DFT results

1. Mn3Co2PtCu2 in Fmm2: DFT (r2SCAN) (remark: doubtful: it relaxed to a cell whose proportions differ from the given one's by over 8%) E_f -0.06 eV atom⁻¹